## Li4RhAg3 (R-3m)
DFT (r2SCAN) results
ρ: 6.632 g/cm^3
average nearest-neighbour interatomic distance: 2.560 Å
unit-cell parameter a: 4.322 Å
cell length c: 21.09 Å
average Li-site bond length (14 nearest neighbors): 2.819 Å

## Li<sub>2</sub>HgSiSe<sub>3</sub>Te (P1), P1 order with 67% unlike pairs
DFT-PBEsol results
ρ: 4.955 g/cm^3
average nearest-neighbour interatomic distance: 2.423 Å

## TaIr3 (R-3m)
DFT (r2SCAN) results
ρ: 21.23 g/cm^3
average nearest-neighbour interatomic distance: 2.724 Å
unit-cell parameter a: 5.532 Å
cell length c: 20.12 Å
minimum distance from Ir to any other atom: 2.715 Å
experimental value: TaIr3 (Pm-3m): density 20.6 g/cm³ (approximate)

## Ti<sub>3</sub>Ni<sub>2</sub>Al (P4/mmm)
DFT (r2SCAN) results
ρ: 5.571 g/cm^3
average nearest-neighbour interatomic distance: 2.616 Å
unit-cell parameter a: 2.884 Å
cell length c: 10.32 Å
average Ni-site bond length (12 nearest neighbors): 2.687 Å

## V<sub>2</sub>NbB<sub>4</sub> (Immm)
DFT-PBEsol results
ρ: 6.274 g/cm^3
average nearest-neighbour interatomic distance: 1.994 Å
unit-cell parameter a: 3.022 Å
cell parameter along the b axis: 3.126 Å
cell length c: 13.34 Å
average V-site bond length (6 nearest neighbors): 2.251 Å

## Sr₂LaRuO₆ (P4/mmm, No. 123)
DFT (r2SCAN) results
ρ: 5.422 g/cm^3
average nearest-neighbour interatomic distance: 2.196 Å
unit-cell parameter a: 4.267 Å
cell length c: 8.598 Å
average La-site bond length (6 nearest neighbors): 2.227 Å

## Pb<sub>2</sub>Si<sub>7</sub>C (R3m)
DFT (r2SCAN) results
ρ: 4.825 g/cm^3
average nearest-neighbour interatomic distance: 2.283 Å
unit-cell parameter a: 3.911 Å
cell length c: 48.55 Å
average Pb-site bond length (4 nearest neighbors): 2.525 Å

## SrRh<sub>2</sub>Se<sub>6</sub> (P-31m)
DFT-PBEsol results
ρ: 6.200 g/cm^3
average nearest-neighbour interatomic distance: 2.550 Å
unit-cell parameter a: 6.905 Å
cell length c: 4.976 Å
average Se-site bond length (2 nearest neighbors): 2.493 Å

## KPbTa₂O₆ (#225), +2% [110] uniaxial strain
DFT (r2SCAN) results
ρ: 8.900 g/cm^3
average nearest-neighbour interatomic distance: 2.175 Å
shortest center-to-vertex distance in the Pb coordination polyhedron: 2.817 Å
largest Pb–ligand distance in the first coordination shell: 2.903 Å
mean lateral strain ε<sub>lat</sub>: -0.635 %

## MoCu3 (Pmmn)
DFT-PBEsol results
ρ: 9.567 g/cm^3
average nearest-neighbour interatomic distance: 2.518 Å
unit-cell parameter a: 4.185 Å
cell parameter along the b axis: 5.402 Å
cell length c: 4.401 Å
average Cu-site bond length (12 nearest neighbors): 2.600 Å

## Rb<sub>3</sub>VTe<sub>4</sub> (I-43m)
hybrid DFT (HSE06) results
ρ: 3.947 g/cm^3
average nearest-neighbour interatomic distance: 2.911 Å
unit-cell parameter a: 8.829 Å
average Rb-site bond length (4 nearest neighbors): 3.605 Å

## NiRu<sub>4</sub> (I4/mmm)
DFT (r2SCAN) results
ρ: 11.76 g/cm^3
average nearest-neighbour interatomic distance: 2.604 Å
unit-cell parameter a: 2.665 Å
cell length c: 18.41 Å
average Ru-site bond length (12 nearest neighbors): 2.652 Å